Calculated properties

TiNbN2 (I41/amd) was studied in DFT-PBEsol, where its DOS within ~0.2 eV of EF equals 0.438 states/eV per atom.
The (0001) facet of SnGe (R-3m) (H-terminated 14.1 Å slab) was studied in PBE+D3 (remark: doubtful), where its DOS within ~0.2 eV of EF equals 0.023 states/eV per atom.
Within DFT-r2SCAN, the (110) surface of pyrite-type NiS2 (Pa-3) (5.9 Å film) is found to have a DOS within ~0.2 eV of EF of 0.657 states/eV per atom.
Within DFT-PBE, the (010) facet of TiCuAl4 (Amm2) (5.9 Å thick) is found to have a DOS within ~0.2 eV of EF of 0.614 states/eV per atom.
Within PBE+U, the (11-20) facet of PtCoOSe (R3m) (7.9 Å thick) is found to have a DOS within ~0.2 eV of EF of 0.206 states/eV per atom.
Within DFT-r2SCAN, the (100) facet of ReCoB (Pnma) (8.3 Å thick) is found to have a DOS within ~0.2 eV of EF of 0.780 states/eV per atom.
A 2D slab of TaMoS4 (C2/m) (2-layer) was studied in r2SCAN+D3(BJ), where its DOS within ~0.2 eV of EF equals 0.400 states/eV per atom.
MoRu (P-6m2) was studied in DFT (LDA), where its DOS within ~0.2 eV of EF equals 0.893 states/eV per atom and its Fermi velocity averaged over the Fermi surface equals 5.136 10⁵ m/s.
Within DFT-r2SCAN, CoAgCu (P3m1) (remark: not the ground state) is found to have a DOS within ~0.2 eV of EF of 0.590 states/eV per atom, a Fermi velocity averaged over the Fermi surface of 4.943 10⁵ m/s, a spin polarization near the Fermi level of -55.14 % and a largest local magnetic moment (spin contribution) of 2.001 Bohr magnetons.
The (001) facet of rock-salt tin carbide (4.7 Å thick) was studied in DFT (LDA) (remark: doubtful), where its DOS within ~0.2 eV of EF equals 0.665 states/eV per atom.
Within DFT-PBEsol, the (11-20) facet of TaWC (P3m1) (4.6 Å thick) is found to have a DOS within ~0.2 eV of EF of 0.827 states/eV per atom.
The (001) facet of B1 zirconium carbide (9.4 Å thick) was studied in RPBE, where its DOS within ~0.2 eV of EF equals 0.153 states/eV per atom.
A film, in (0001) orientation, of Mg3Sn (thickness of about 10 Å, with substitution of the outermost Mg by Ag) was studied in DFT (LDA) (remark: doubtful), where its DOS within ~0.2 eV of EF equals 0.435 states/eV per atom.
Within revPBE, a film, in (111) orientation, of cobalt (thickness of about 8 Å, with substitution of the outermost Co by Ru) is found to have a DOS within ~0.2 eV of EF of 1.533 states/eV per atom, a spin polarization near the Fermi level of -10.32 % and a largest local magnetic moment (spin contribution) of 1.290 Bohr magnetons.
lutetium nickel borocarbide (I4/mmm) was studied in DFT-PBEsol, where its DOS within ~0.2 eV of EF equals 0.485 states/eV per atom.
The (100) facet of distrontium cuprate (Immm) (5.3 Å thick) was studied in DFT-PBE, where its DOS within ~0.2 eV of EF equals 0.385 states/eV per atom.